Simulation summary

compound, symmetry, system, theory, remark, result
Ni5AuInCo, No. 71, -, DFT-PBEsol, -, DOS near EF (about ±0.4 eV) 1.184 states/eV per atom; spin polarization near EF -53.21 %; largest single-site spin moment (m_max) 1.850 μ_B; mixing energy relative to Ni5AuIn2 and Ni5AuCo2 in the I4/mmm structure 55.01 meV atom⁻¹
Zn3Ga2Ge3N8, No. 35, "Cd_Ga defect (site 1 of 2), 1 of 4 replaced", hybrid DFT (HSE06), -, DOS near EF (about ±0.4 eV) 0.069 states/eV per atom
CaAu10Ag2, No. 2, "Vac_Ag⁰ defect, supercell size: 26 atoms", SOGGA11, -, DOS near EF (about ±0.4 eV) 0.270 states/eV per atom
ScRu2RhGa4, No. 166, "Si_Ga defect (next to 6 Ga, 3 Rh, 4 Ru and 1 Sc), 1 of 16 replaced", DFT (r2SCAN), -, DOS near EF (about ±0.4 eV) 0.322 states/eV per atom
Ca2IrRhGa, No. 5, -, HSE12s, -, DOS near EF (about ±0.4 eV) 0.330 states/eV per atom
Fe3Rh4Cu, No. 123, "Mn_Cu defect, 1 of 4 replaced", DFT (r2SCAN), -, DOS near EF (about ±0.4 eV) 0.444 states/eV per atom; spin polarization near EF -19.61 %; total spin moment ms of the cell 58.8 μ_B; largest single-site spin moment (m_max) 3.931 μ_B
L12 Ni3Ge, Pm-3m, "Au substituting for Ni, 4.17% Au", HISS, -, DOS near EF (about ±0.4 eV) 0.271 states/eV per atom
Ca3Cu2O5, Immm, -, r2SCAN-L, -, DOS near EF (about ±0.4 eV) 0.193 states/eV per atom
RuCo2Ni2Al5, Cm, "Ag substituting for Co (14-fold site), 1 in 6", hybrid DFT (HSE06), -, DOS near EF (about ±0.4 eV) 0.176 states/eV per atom; spin polarization near EF 16.95 %; total spin moment ms of the cell 6.901 μ_B; largest single-site spin moment (m_max) 1.553 μ_B
Cu2Al5, No. 166, -, DFT (LDA), -, DOS near EF (about ±0.4 eV) 0.348 states/eV per atom
Zr2TiMo3N6, No. 149, "Vac_N⁰ defect, supercell size: 36 atoms", hybrid DFT (HSE06), "doubtful: the cells may differ in a second way, such as a distortion that only some of them made, so their differences needn't come from the stated change", DOS near EF (about ±0.4 eV) 0.223 states/eV per atom
Mg12Ag2AlGa, Cmmm, -, hybrid DFT (HSE06), -, DOS near EF (about ±0.4 eV) 0.290 states/eV per atom
Sn4S5Te3, No. 6, -, r2SCAN+D3(BJ), -, DOS near EF (about ±0.4 eV) 0.131 states/eV per atom
Ba2TiRuO6, No. 123, "Vac_Ru⁰ defect, supercell size: 40 atoms", DFT-PBEsol, -, DOS near EF (about ±0.4 eV) 0.391 states/eV per atom
CrB-type manganese monoboride, -, "Lu_Mn defect, doped with 12.5% lutetium", hybrid DFT (HSE06), -, DOS near EF (about ±0.4 eV) 0.266 states/eV per atom; spin polarization near EF -33.71 %; total spin moment ms of the cell 26.2 μ_B; largest single-site spin moment (m_max) 3.901 μ_B
5H-CaAlSi, P-6m2, "Sn substituting for Si (site 3 of 3), 1 in 20", DFT (LDA), -, DOS near EF (about ±0.4 eV) 0.344 states/eV per atom
Al2PAs, No. 166, "Sb_As defect, doped with 25% antimony", DFT-PBEsol, -, DOS near EF (about ±0.4 eV) 0.292 states/eV per atom
Ti2NbSn, No. 131, "Zr_Nb defect, 1 of 8 replaced", hybrid DFT (HSE06), -, DOS near EF (about ±0.4 eV) 0.951 states/eV per atom
V7Cr, No. 139, "Nb_Cr defect, 1 of 4 replaced", optPBE-vdW, -, DOS near EF (about ±0.4 eV) 1.565 states/eV per atom
Ti4NiCu, No. 123, -, hybrid DFT (HSE06), -, DOS near EF (about ±0.4 eV) 0.507 states/eV per atom
Pd13Ni2, P-1, "neutral Pd-on-Ni antisite, 30-atom cell", DFT-PBEsol, -, DOS near EF (about ±0.4 eV) 1.598 states/eV per atom; spin polarization near EF -24.06 %; total spin moment ms of the cell 10.12 μ_B; largest single-site spin moment (m_max) 0.971 μ_B
Sn2Si5C6Ge, No. 160, "B_C defect (site 6 of 6), doped with 5.56% boron", optB86b-vdW, -, DOS near EF (about ±0.4 eV) 0.089 states/eV per atom
Sn7Ge6Si3, No. 156, "Vac_Sn⁰ defect (site 7 of 7), supercell size: 48 atoms", DFT-PBEsol, -, DOS near EF (about ±0.4 eV) 0.200 states/eV per atom
MgV2O4, P3m1, "Sn substituting for V (site 6 of 6), 1 in 12", DFT (LDA), -, DOS near EF (about ±0.4 eV) 0.655 states/eV per atom; spin polarization near EF 47.42 %; total spin moment ms of the cell 16.71 μ_B; largest single-site spin moment (m_max) 1.295 μ_B
Hf2TiPd2Ni2Sb4, P1, "Ag substituting for Ni (site 1 of 2), 1 in 6", r2SCAN+rVV10, -, DOS near EF (about ±0.4 eV) 0.381 states/eV per atom
MgLu3Rh3Cu2, No. 38, -, BEEF-vdW, -, DOS near EF (about ±0.4 eV) 0.442 states/eV per atom
Hf2MnIr, No. 225, "Ni_Ir defect, 1 of 8 replaced", DFT (r2SCAN), -, DOS near EF (about ±0.4 eV) 0.244 states/eV per atom; spin polarization near EF 8.21 %
Nb4InGaB2, No. 187, "Ge_In defect, 1 of 4 replaced", vdW-DF3-opt1, -, DOS near EF (about ±0.4 eV) 0.344 states/eV per atom
MgLaPdSi2, I-4m2, "neutral H interstitial, 25-atom cell", DFT-PBEsol, -, DOS near EF (about ±0.4 eV) 0.253 states/eV per atom
hexagonal diuranium trinitride, -, "S_N defect (4-fold site), 1 of 18 replaced", DFT-PBEsol, -, DOS near EF (about ±0.4 eV) 1.355 states/eV per atom; spin polarization near EF 58.05 %; total spin moment ms of the cell 18.84 μ_B; largest single-site spin moment (m_max) 1.280 μ_B
LaCu2BiO2Te2, P4mm, -, DFT-PBEsol, "doubtful: the average over energy may be far from the value at the Fermi level itself, and can even change the other way", DOS near EF (about ±0.4 eV) 0.112 states/eV per atom
BaSrZn2, R3m, -, DFT (r2SCAN), -, DOS near EF (about ±0.4 eV) 0.948 states/eV per atom